Simulation summary

Within RPBE, epitaxial Ni strained to the in-plane lattice of V(110) (remark: the same calculation in r2SCAN+rVV10 missed its lab check on wetting) is found to have an energy per atom to add monolayer 1 from the unstrained bulk metal (negative if it wets) of -0.50 eV, an energy per atom to add monolayer 2 from the unstrained bulk metal of 0.31 eV, an energy per atom to add monolayer 3 from the unstrained bulk metal of 0.15 eV, a change in surface energy from the first monolayer, against the bulk metal of -1.25 J/m², a binding energy per atom of the first monolayer against free atoms (positive if bound) of 4.64 eV and an energy per atom to bury the first monolayer under the substrate's top layer of 0.51 eV.

Within RPBE, a platinum film strained to the in-plane lattice constant of bare ZrN(100) (remark: the same calculation in r2SCAN+rVV10 missed its lab check on wetting; includes a change of the substrate itself) is found to have an energy per atom to add monolayer 1 from the unstrained bulk metal (negative if it wets) of 0.53 eV, an energy per atom to add monolayer 2 from the unstrained bulk metal of 0.25 eV, a change in surface energy from the first monolayer, against the bulk metal of 0.81 J/m² and a binding energy per atom of the first monolayer against free atoms (positive if bound) of 4.30 eV.

Within PBEsol, epitaxial Co strained to the in-plane lattice of Fe(100) (remark: the same calculation in r2SCAN+rVV10 missed its lab check on wetting) is found to have an energy per atom to add monolayer 1 from the unstrained bulk metal (negative if it wets) of -0.10 eV, an energy per atom to add monolayer 2 from the unstrained bulk metal of 0.13 eV, an energy per atom to add monolayer 3 from the unstrained bulk metal of 0.05 eV, a change in surface energy from the first monolayer, against the bulk metal of -0.20 J/m², a binding energy per atom of the first monolayer against free atoms (positive if bound) of 5.92 eV and an energy per atom to bury the first monolayer under the substrate's top layer of 0.00 eV.

a copper film strained to the in-plane lattice constant of bare MgO(100) was studied in PBEsol (remark: the same calculation in r2SCAN+rVV10 missed its lab check on wetting), where its energy per atom to add monolayer 1 from the unstrained bulk metal (negative if it wets) equals 1.77 eV, its energy per atom to add monolayer 2 from the unstrained bulk metal equals -0.35 eV, its energy per atom to add monolayer 3 from the unstrained bulk metal equals 0.18 eV, its change in surface energy from the first monolayer, against the bulk metal equals 3.22 J/m² and its binding energy per atom of the first monolayer against free atoms (positive if bound) equals 2.31 eV.

pseudomorphic Nb on bare θ-TaN(0001), ending in Ta was studied in PBEsol (remark: the same calculation in r2SCAN+rVV10 missed its lab check on wetting), where its energy per atom to add monolayer 1 from the unstrained bulk metal (negative if it wets) equals -0.20 eV, its energy per atom to add monolayer 2 from the unstrained bulk metal equals 0.12 eV, its energy per atom to add monolayer 3 from the unstrained bulk metal equals 0.10 eV and its change in surface energy from the first monolayer, against the bulk metal equals -0.43 J/m².

epitaxial Ir strained to the in-plane lattice of Al(110) was studied in PBEsol (remark: the same calculation in r2SCAN+rVV10 missed its lab check on wetting; the first layer mixes with or tears the substrate; includes a change of the substrate itself), where its energy per atom to add monolayer 1 from the unstrained bulk metal (negative if it wets) equals -1.56 eV, its change in surface energy from the first monolayer, against the bulk metal equals -2.20 J/m² and its binding energy per atom of the first monolayer against free atoms (positive if bound) equals 9.94 eV.

a gold film strained to the in-plane lattice constant of bare TiN(100) was studied in rev-vdW-DF2 (remark: the same calculation in r2SCAN+rVV10 missed its lab check on wetting), where its energy per atom to add monolayer 1 from the unstrained bulk metal (negative if it wets) equals 0.34 eV, its energy per atom to add monolayer 2 from the unstrained bulk metal equals 0.26 eV, its energy per atom to add monolayer 3 from the unstrained bulk metal equals -0.02 eV, its change in surface energy from the first monolayer, against the bulk metal equals 0.61 J/m² and its binding energy per atom of the first monolayer against free atoms (positive if bound) equals 3.03 eV.

epitaxial Zn strained to the in-plane lattice of Al(110) was studied in rev-vdW-DF2 (remark: the same calculation in r2SCAN+rVV10 missed its lab check on wetting), where its energy per atom to add monolayer 1 from the unstrained bulk metal (negative if it wets) equals -0.10 eV, its energy per atom to add monolayer 2 from the unstrained bulk metal equals 0.07 eV, its change in surface energy from the first monolayer, against the bulk metal equals -0.13 J/m², its binding energy per atom of the first monolayer against free atoms (positive if bound) equals 1.20 eV and its energy per atom to bury the first monolayer under the substrate's top layer equals 0.13 eV.

Within RPBE, epitaxial W strained to the in-plane lattice of Rh(111) (remark: the same calculation in r2SCAN+rVV10 missed its lab check on wetting) is found to have an energy per atom to add monolayer 1 from the unstrained bulk metal (negative if it wets) of 0.39 eV, an energy per atom to add monolayer 2 from the unstrained bulk metal of 0.38 eV, an energy per atom to add monolayer 3 from the unstrained bulk metal of 0.48 eV, a change in surface energy from the first monolayer, against the bulk metal of 0.98 J/m², a binding energy per atom of the first monolayer against free atoms (positive if bound) of 7.26 eV and an energy per atom to bury the first monolayer under the substrate's top layer of -0.97 eV.

Within rev-vdW-DF2, epitaxial Ta strained to the in-plane lattice of Rh(110) (remark: the same calculation in r2SCAN+rVV10 missed its lab check on wetting) is found to have an energy per atom to add monolayer 1 from the unstrained bulk metal (negative if it wets) of -0.50 eV, an energy per atom to add monolayer 2 from the unstrained bulk metal of 0.28 eV, an energy per atom to add monolayer 3 from the unstrained bulk metal of 0.19 eV, a change in surface energy from the first monolayer, against the bulk metal of -0.79 J/m², a binding energy per atom of the first monolayer against free atoms (positive if bound) of 8.76 eV and an energy per atom to bury the first monolayer under the substrate's top layer of -1.00 eV.

Within RPBE, epitaxial Ti strained to the in-plane lattice of V(100) (remark: the same calculation in r2SCAN+rVV10 missed its lab check on wetting; the slab's magnetism may be an artefact) is found to have an energy per atom to add monolayer 1 from the unstrained bulk metal (negative if it wets) of -0.42 eV, an energy per atom to add monolayer 2 from the unstrained bulk metal of 0.21 eV, an energy per atom to add monolayer 3 from the unstrained bulk metal of 0.05 eV, a change in surface energy from the first monolayer, against the bulk metal of -0.74 J/m², a binding energy per atom of the first monolayer against free atoms (positive if bound) of 5.24 eV and an energy per atom to bury the first monolayer under the substrate's top layer of 0.80 eV.

epitaxial Fe strained to the in-plane lattice of Rh(111) was studied in r2SCAN+rVV10 (remark: this method missed its lab check on wetting; the slab's magnetism may be an artefact), where its energy per atom to add monolayer 1 from the unstrained bulk metal (negative if it wets) equals 0.04 eV, its energy per atom to add monolayer 2 from the unstrained bulk metal equals 0.01 eV, its energy per atom to add monolayer 3 from the unstrained bulk metal equals 0.13 eV, its change in surface energy from the first monolayer, against the bulk metal equals 0.11 J/m², its binding energy per atom of the first monolayer against free atoms (positive if bound) equals 4.84 eV and its energy per atom to bury the first monolayer under the substrate's top layer equals -0.41 eV.